Computed values

When the yttrium platinum silicide Y₂Pt₅Si₂ (P4/mmm, No. 123) is calculated with DFT (r2SCAN), the G_VRH is 60.07 GPa, the E_VRH is 161.0 GPa, the single-crystal elastic constant C11 is 226.6 GPa, the single-crystal elastic constant C12 is 112.6 GPa, the single-crystal elastic constant C13 is 146.7 GPa and the single-crystal elastic constant C33 is 263.0 GPa.

We ran MACE-MPA-0 (machine-learned potential) on Nb2TiO6 (C2/c) and found that its G_VRH is 51.63 GPa, its E_VRH is 139.5 GPa, its ν (Hill average) is 0.351, its polycrystalline longitudinal elastic wave velocity vl is 6.500 km/s, its transverse sound velocity vt of the polycrystalline aggregate is 3.115 km/s and its Debye temperature from elastic constants is 462.9 K.

We ran SevenNet-0+D3(BJ) (machine-learned potential) on C₁₆H₄F₆P₂S₂ (P-1, No. 2) and found that its G_VRH is 6.91 GPa, its E_VRH is 18.29 GPa and its ν (Hill average) is 0.323.

We ran SevenNet-0 (machine-learned potential) on the lanthanum zinc silicide La₂ZnSi (P4/mmm, No. 123) and found that its G_VRH is 15.81 GPa, its E_VRH is 42.95 GPa, its single-crystal elastic constant C11 is 72.61 GPa, its single-crystal elastic constant C12 is 27.96 GPa, its single-crystal elastic constant C13 is 46.53 GPa and its single-crystal elastic constant C33 is 72.59 GPa.

We ran EAM (force field) on intermetallic Ni₃Pd (Imm2, No. 44) and found that its G_VRH is 55.68 GPa, its E_VRH is 148.1 GPa, its ν (Hill average) is 0.330, its polycrystalline longitudinal elastic wave velocity vl is 4.762 km/s, its transverse sound velocity vt of the polycrystalline aggregate is 2.400 km/s and its Debye temperature from elastic constants is 348.7 K.

We ran PET-OMat-S (machine-learned potential) on intermetallic YAu₄In (Cmmm, No. 65) and found that its G_VRH is 24.45 GPa, its E_VRH is 67.83 GPa, its ν (Hill average) is 0.387, its polycrystalline longitudinal elastic wave velocity vl is 3.216 km/s, its transverse sound velocity vt of the polycrystalline aggregate is 1.381 km/s and its Debye temperature from elastic constants is 167.3 K.

We ran PET-OMat-S (machine-learned potential) on intermetallic Ba₂AgTl₄Al₃ (P-4m2, No. 115) and found that its G_VRH is 13.21 GPa, its E_VRH is 35.29 GPa, its single-crystal elastic constant C11 is 52.68 GPa, its single-crystal elastic constant C12 is 23.36 GPa, its single-crystal elastic constant C13 is 29.72 GPa and its single-crystal elastic constant C33 is 51.88 GPa.

When In₂Al₃AsBi₄ (R3m, No. 160) is calculated with PET-MAD-S 1.6 (machine-learned potential), the G_VRH is 22.94 GPa, the E_VRH is 58.70 GPa, the single-crystal elastic constant C11 is 79.57 GPa, the single-crystal elastic constant C12 is 28.83 GPa, the single-crystal elastic constant C13 is 24.17 GPa and the single-crystal elastic constant C33 is 85.73 GPa.

We ran PET-OMat-S (machine-learned potential) on Zn₂HgSe₂Te (Cm, No. 8) and found that its G_VRH is 20.62 GPa, its E_VRH is 53.81 GPa, its ν (Hill average) is 0.305, its polycrystalline longitudinal elastic wave velocity vl is 3.454 km/s, its transverse sound velocity vt of the polycrystalline aggregate is 1.830 km/s and its Debye temperature from elastic constants is 201.2 K.

We ran DFT (r2SCAN) on the lead platinum oxide PbPtO₄ (P2/m, No. 10) and found that its G_VRH is 67.71 GPa, its E_VRH is 177.6 GPa, its ν (Hill average) is 0.311, its polycrystalline longitudinal elastic wave velocity vl is 4.877 km/s and its transverse sound velocity vt of the polycrystalline aggregate is 2.553 km/s.

We ran DFT (PBEsol) on the cesium rubidium lithium antimonide CsRbLiSb (P2₁/m, No. 11) and found that its G_VRH is 6.36 GPa, its E_VRH is 16.44 GPa, its ν (Hill average) is 0.293, its polycrystalline longitudinal elastic wave velocity vl is 2.450 km/s and its transverse sound velocity vt of the polycrystalline aggregate is 1.325 km/s.

When the magnesium cadmium oxide Mg₂Cd₅O₇ (Imm2, No. 44) is calculated with PET-OMat-S (machine-learned potential), the G_VRH is 26.60 GPa, the E_VRH is 73.07 GPa, the ν (Hill average) is 0.373, the polycrystalline longitudinal elastic wave velocity vl is 4.886 km/s, the transverse sound velocity vt of the polycrystalline aggregate is 2.196 km/s and the Debye temperature from elastic constants is 295.5 K.